Formula, Case, Functional, Remark, Electron energy at the peak of the ionization cross section [eV]
gaseous SnCl2(OiPr), name: dichloro(isopropoxo)tin, binary-encounter-Bethe (BEB) theory on G0W0 levels//ωB97X-D3(BJ), not checked against measurements, 71